First-principles data

cubic PTO in Pm$\bar{3}$m, starting symmetry: Pmmm; GGA-PBE; energy difference ΔE with respect to the P4mm phase 38.23 meV atom⁻¹
cubic BaTiO3 in Pm-3m; GGA-PBEsol; energy difference ΔE with respect to the P4mm phase 3.94 meV atom⁻¹